crystal  symmetry  system  theory  remark  result
amorphous InGaZnO4 of low density (4.75 g/cm³)  -  O atom (bonded to 2 Ga and 1 Zn at 1.81 to 1.88 Å), defect-free, quenched sample 2  LAK on r2SCAN geometries  such values missed their lab check; a learned potential made the glass  C_Q(¹⁷O) 5.83 MHz
P_Ta in TaSi<sub>2</sub>(10-12) (Si-terminated, site depth 3.3 Å)  -  structural relaxation displaces phosphorus from the site  rev-vdW-DF2  this method missed its lab check on pure metals; metastable, as a structure with a displaced host atom lies lower  substitution energy of P for Ta (P referenced to gas-phase PH<sub>3</sub> minus 3/2 H<sub>2</sub>, Ta to solid Ta) 2.97 eV
aqueous [Ir(NH<sub>3</sub>)<sub>2</sub>(H<sub>2</sub>O)<sub>4</sub>]4+ complex  -  octahedrally coordinated, doublet spin state  B3LYP-D4/C-PCM with no outer waters  -  maximum harmonic frequency ω<sub>max</sub> 3739 cm^-1
initially clean Ge(100)-p(2×2) with buckled dimers after adsorption of 6.3 Br atoms per nm²  -  reaction Br(g) → Br(surface), surface unit cell of 1.28 nm²  RPBE//r2SCAN+rVV10  r2SCAN+rVV10 missed its lab check on metals  integral reaction energy at this coverage, averaged from zero coverage -2.54 eV
SiO<sub>2</sub> film on Si<sub>3</sub>N<sub>4</sub>  -  Si atom (bonded to 1 O at 1.64 Å and 3 N at 1.71 to 1.77 Å; 2.4 Å into the amorphous Si3N4 from the interface) in a stack  HSE06 ΔSCF  atoms' shifts narrowly missed their lab check; one small model of the interface; the frozen core made Si's shifts 12% too large in test molecules  Si 2p core-electron binding energy shift (ΔCEBE), with the a-Si<sub>3</sub>N<sub>4</sub> interior average set to zero 0.67 eV
clean TiN(100) surface  -  N atom (bonded to 2 H, and to Ti of the surface) of intact adsorbed NH2, adsorbed at a surface density of 0.86 × 10¹⁴ per cm²  RPBE ΔSCF on r2SCAN+rVV10 geometries  not checked against measurements; the hole is probably overscreened in this small cell  N 1s chemical shift from nitrogen bonded to 3 H in the free NH<sub>3</sub> molecule, vacuum-referenced by adding the adsorbate-free surface's work function -5.28 eV
clean Ru(0001) surface  -  C atom (in CH3; bonded to 3 H, and to 3 Ru of the surface) of reacted ZnMe2 (split into CH3Zn (on Ru) and CH3 (on Ru)), adsorbed at a surface density of 0.99 × 10¹⁴ per cm²  r2SCAN+rVV10  other products may be lower  shortest C-H bond distance 1.11 Å; longest C–H bond 1.12 Å; length of the shortest bond from carbon to surface ruthenium 2.28 Å; longest C–Ru(surf) bond length 2.29 Å; height above the topmost non-hydrogen atom of the adsorbate-free surface 1.7 Å
clean Mo(110) surface  -  full inhibitor layer of tris(dimethylamino)(methyl)silane (bound by SiMe(NMe2)3 → SiC5H15N2* + C2H6N*), lateral cell area 1.54 nm², 1.3 molecules per square nanometre  rev-vdW-DF2//r2SCAN+rVV10  r2SCAN+rVV10 missed its lab check on layers' densities and losses  mean reaction energy, ΔE<sub>rxn</sub>, per molecule -3.06 eV; ΔE<sub>r</sub> of re-attaching the weakest-held molecule -2.71 eV
pair of neutral Li and In atoms in vacuum  -  lowest-lying electronic state obtained  scalar-relativistic r2SCAN  -  E(next) − E(lowest) for the electron configurations found at R = 0.1 Å 0.80 eV; E(next) − E(lowest) for the electron configurations found at R = 0.125 Å 0.93 eV; E(next) − E(lowest) for the electron configurations found at R = 0.15 Å 0.97 eV; E(next) − E(lowest) for the electron configurations found at R = 1.5 Å 0.86 eV; E(next) − E(lowest) for the electron configurations found at R = 1.6 Å 0.67 eV; E(next) − E(lowest) for the electron configurations found at R = 1.8 Å 0.25 eV
Si (silicon)  -  nearest-neighbor Te<sub>Si</sub>–F<sub>i</sub> pair, lowest-energy configuration for each charge state  HSE06 hybrid DFT  unreliable, as a carrier is only weakly bound; a charge isn't stable at this strain  (+1/0) charge transition level above the VBM at -1.5% hydrostatic volume change 1.128 eV; (+1/0) charge transition level above the VBM at +1.5% hydrostatic volume change 1.164 eV; E<sub>v</sub>-referenced +1/0 charge-state transition energy at -2% biaxial strain in the (001) plane, most favourable orientation 0.967 eV; E<sub>v</sub>-referenced +1/0 charge-state transition energy at +2% biaxial strain in the (001) plane, most favourable orientation 0.919 eV; ε(+1/0) − E<sub>VBM</sub> for the lowest-energy orientation under [110] uniaxial stress at -1% strain 1.053 eV; ε(+1/0) − E<sub>VBM</sub> for the lowest-energy orientation under [110] uniaxial stress at +1% strain 1.078 eV
a-Al<sub>2</sub>O<sub>3</sub> slab with 7.2 surface OH per nm²  -  reaction OH* + Hacac → acac* + H2O (Hacac = acetylacetone (enol)), surface cell area 1.11 nm², p = 10 Pa  transition-state theory on optB88-vdW//r2SCAN+rVV10  r2SCAN+rVV10 missed its lab check on sticking probabilities; one patch of a glass that a learned potential made; the slab has a lower form  Arrhenius activation energy E<sub>a</sub> with the adsorbed state as initial state, T = 250 °C 0.66 eV; log10 of the forward rate constant from the adsorbed state (s⁻¹) at 250 °C 6.7; log10 of the reactive uptake coefficient at 250 °C -0.2
amorphous SiO<sub>2</sub> surface with 4.1 fluorine atoms per square nanometer  -  etch step (*O)SiF3 + HCl(g) → *OH + SiClF3(g) (HCl breaking the last Si-O back bond; once the site has reacted with 1 HF), Si site with initial Si-F bond lengths of 1.56, 1.57 and 1.57 Å and Si-O of 1.61 Å, cleavage of the 1.61 Å bond, 1.45 nm² surface cell  HSE06-D3(BJ)//r2SCAN+rVV10  r2SCAN+rVV10 missed its lab check on barriers; one patch of a glass that a learned potential made; one site of one small amorphous model; the surface is metastable, as it has a lower form  E<sub>a</sub> (from the adsorbed state) 1.35 eV; ΔE‡ measured from the separated reactants 1.17 eV; reverse barrier height measured from the adsorbed product state 1.27 eV
Gd-doped tetragonal (P42/nmc) HfO<sub>2</sub> with Gd on 6.25% of cation sites and compensating vacancies on 1.56% of O sites  -  in-plane lattice fixed to the polar phase's (111) plane at +1% biaxial strain, most stable orientation of this phase, one Hf<sub>30</sub>Gd<sub>2</sub>O<sub>63</sub> special quasirandom structure  r2SCAN+rVV10  the tetragonal cell is distorted, and is tetragonal only on average  effective coordination number of gadolinium 7.7; average bond distance of Gd to its bonded neighbors 2.349 Å; effective coordination number of hafnium 6.6; average bond distance of Hf to its bonded neighbors 2.132 Å; effective coordination number of oxygen 3.4; average bond distance of O to its bonded neighbors 2.143 Å
Zr<sub>2</sub>Si (dizirconium silicide)  I4/mcm  -  r2SCAN + defect scattering theory  not checked against measurements  Δρ<sub>0</sub> per at.% excess Si, Si_Zr antisite-compensated, dilute limit 30.4 micro-ohm cm
gaseous WCl3Br2⁻  -  triplet, anion of: dibromotrichlorotungsten  ωB97X-D3(BJ)  -  zero-point energy E<sub>ZP</sub> 0.146 eV; min. harmonic vib. freq. 65 cm^-1; harmonic wavenumber of the highest-frequency mode 395 cm^-1
monoclinic (P21/c) ZrO<sub>2</sub> with Al on 3.12% of cation sites and F on 1.56% of anion sites  -  stress-free, Zr<sub>31</sub>AlO<sub>63</sub>F SQS supercell, one configuration  r2SCAN+rVV10  not checked against measurements  ⟨ε<sub>∞</sub>⟩ 4.80
wurtzite GaN co-doped with Ca (25% of cation sites) and Sn (25% of cation sites)  -  stress-free, Ga<sub>24</sub>Ca<sub>12</sub>Sn<sub>12</sub>N<sub>48</sub> SQS supercell, one configuration  DFT-LDA  the same calculation in HSE06 missed its lab check  calculated band gap (counting any defect levels) 0.18 eV
O-doped monolayer MoS<sub>2</sub>, O substituting for S at 5.7 nm⁻²  -  reaction S(surface) + H2O(g) → O(surface) + H2S(g), surface unit cell of 1.40 nm²  rev-vdW-DF2//r2SCAN+rVV10  not checked against measurements  integral reaction energy at this coverage, averaged from zero coverage 1.22 eV; mean energy of reaction for raising the coverage from 2.9 per nm² to this value 1.29 eV
TaC (tantalum monocarbide)  Fm-3m  B<sub>i</sub>, most favorable position, B surrounded by 3 C and 1 Ta atoms, supplied by B<sub>2</sub>H<sub>6</sub> decomposition with H<sub>2</sub> evolution  PBEsol on rescaled r2SCAN geometries  not checked against measurements  solution energy without ZPE correction 3.73 eV; solution energy with zero-point vibrational energy (ZPVE) evaluated at the r2SCAN level 3.43 eV
TaP (tantalum phosphide)  I4<sub>1</sub>md  freestanding 1.14 nm thick membrane with (001) surface orientation, made, asymmetric slab of 8 atomic layers, Ta-terminated top surface, T = 300 K, transport along the lower-conductivity in-plane <100> direction  PBEsol + non-self-consistent spin-orbit coupling on rescaled r2SCAN geometries  not checked against measurements; functionals differ widely on its moments  ballistic electrical conductance per unit width with a rigid -0.2 eV shift of the Fermi level 6.49 G₀/nm; ballistic electrical conductance per unit width with a rigid -0.1 eV shift of the Fermi level 6.57 G₀/nm; ballistic electrical conductance per unit width with a rigid +0.1 eV shift of the Fermi level 5.79 G₀/nm; ballistic electrical conductance per unit width with a rigid +0.2 eV shift of the Fermi level 5.07 G₀/nm
Ag (elemental silver)  Fm-3m  freestanding 3.05 nm thick membrane with (110) surface orientation, made, 21-layer slab  RPBE on rescaled r2SCAN geometries  not checked against measurements  energy per atom relative to the bulk crystal at 0 K 0.049 eV/atom; surface excess energy based on nominal area at 0 K 0.65 J/m2
4H-silicon carbide  P6<sub>3</sub>mc  Y<sub>Si</sub>, lowest-energy configuration for each charge state  HSE06 hybrid DFT  the spin is unsure; not checked against measurements  relaxation volume at charge +1, Fermi level at the top of the valence band 13.4 Å³; trace of the relaxation volume tensor for q = +1, E<sub>F</sub> at the CBM 13.8 Å³; biaxial strain coefficient of the formation energy ((001) plane, tensile strain positive) in charge state +1, Fermi energy at the valence-band maximum -425 meV/%; strain sensitivity of the defect formation energy under [100] uniaxial tensile stress, signed minimum over orientations (q = +1, Fermi level at VBM) -175 meV/%; formation energy change per unit tensile strain under [100] uniaxial stress, highest value over orientations, q = +1, E<sub>F</sub> at the valence band maximum -165 meV/%
ZnS  P63mc  slip by 1/3[-12-10] on (10-10), between atomic planes 1.10 Å apart, between its closer planes  r2SCAN meta-GGA  not checked against measurements  unstable stacking energy, atoms relaxed laterally as well as along the fault normal 1083 mJ/m²; normalised shear displacement at the peak of the γ-line, relaxed laterally and along the normal 0.5
the reaction CpH* → (Cp)* + H* on Ir(211)  -  -  r2SCAN+rVV10//rev-vdW-DF2  not checked against measurements  Δ<sub>r</sub>E for separately adsorbed species -0.38 eV
(001)-oriented polar orthorhombic Hf<sub>0.5</sub>Zr<sub>0.5</sub>O<sub>2</sub> (space group Pca2_1) between short-circuited (110)-oriented molybdenum electrodes  -  8 cation monolayers, ordered alloy, bcc Mo epitaxially strained to the film, abrupt interfaces, single domain, cubic fluorite reference for P, modified top interface (outermost cations all Y, 1/2 O vacancies per outermost cation), P directed from the top electrode into the film  PBEsol on r2SCAN+rVV10 geometries  not checked against measurements  E<sub>z</sub> in the film (+z along the out-of-plane polarization) -8.9 MV/cm
pair of neutral Tc and Rh atoms in vacuum  -  spin-polarized (unrestricted), lowest state found  scalar-relativistic CCSD(T)  unlike r2SCAN's  net number of unpaired electrons at 1.8 Å 0.00
(111)-oriented polar orthorhombic Hf<sub>0.5</sub>Zr<sub>0.5</sub>O<sub>2</sub> (space group Pca2_1) between short-circuited nitrogen-terminated MoN(0001) electrodes  -  6-cation-layer film, cation-ordered, MoN electrodes (NiAs structure) strained to the film's lattice, monodomain, sharp interfaces, polarization referenced to the cubic fluorite phase  PBEsol on r2SCAN+rVV10 geometries  the same calculation in HSE06 missed its lab check; the electrode is strained by up to 5.4%; an electrode reconstructed  E<sub>C</sub> − E<sub>F</sub> at the interface that the polarisation points away from 2.64 eV; conduction-band offset from the electrode Fermi level (P toward the interface) 2.42 eV; p-type Schottky barrier with polarisation pointing away from the interface 1.36 eV; p-type Schottky barrier with polarisation pointing towards the interface 1.59 eV
monoclinic HfO2  P21/c  S on O's site, charge +2, on the O site with 3 Hf at 2.04 to 2.14 Å  r2SCAN meta-GGA  such values missed their lab check  initial-state O 1s core-level binding energy shift relative to the pristine crystal for an atom 4.3 Å from the defect center 0.58 eV; initial-state O 1s core-level binding energy shift relative to the pristine crystal for an atom 4.6 Å from the defect center 0.58 eV
clean W(110) surface  -  MoCl5 adsorbed on a full inhibitor layer of N,N-dimethylaniline (bound by PhNMe2 → C8H10N* + ½ H2; 2.0 per nm²), surface cell area 1.48 nm², p = 10 Pa  transition-state theory on r2SCAN+rVV10  not checked against measurements; the adsorbed precursor is ionized, so this holds only at about one per cell; with estimated vibrations  log₁₀ of the equilibrium fractional surface coverage of the undissociated molecule at 400 °C, reactions excluded 0.0
α-AlF3(01-12) with one added AlF3 unit  -  reaction Al* + pyridine(g) → Al(py)* (py = pyridine) at the added Al atom (originally bonded to 5 F), 1.92 nm² cell  HSE06-D3(BJ)//r2SCAN+rVV10  not checked against measurements; a state may be metastable  reaction energy for uptake of the ligand -1.14 eV
aqueous-phase Ge–H bond breaking induced by OH⁻ in the Ge(SiH<sub>3</sub>)<sub>3</sub>–H cluster representing SiGe  -  3 additional explicit water molecules, 1 M etchant, direct pathway without adduct formation  ωB97M-V/SMD//B3LYP-D4  this method missed its lab check; the change with temperature is unreliable; ωB97M-V's barriers for Ge and SiGe are far above those from measured etch rates  Gibbs free energy barrier at 80 °C (largest rise from the reactants or any preceding minimum) 134.4 kJ mol⁻¹; base-10 logarithm of the per-bond Eyring rate in s⁻¹ at 80 °C and an etchant concentration of 1 mol L⁻¹ -7.0
amorphous In-Ga-Zn oxide (In:Ga:Zn = 2:3:1)  -  O atom (neighbours Ga at 1.90 Å (which has 3 O), Zn at 1.94 Å (4 O), In at 2.13 Å (5 O); 1.94 Å from the defect) at an O vacancy (charge 0; the missing O was bonded to 2 In, 1 Ga and 1 Zn; nearest metals Ga at 1.6 Å, In at 1.7 Å, Zn at 2.1 Å, In at 2.5 Å and In at 3.5 Å)  r2SCAN ΔSCF  not checked against measurements; a learned potential made the glass  O 1s chemical shift in binding energy, referenced to the average of all O sites in the defect-free film -0.36 eV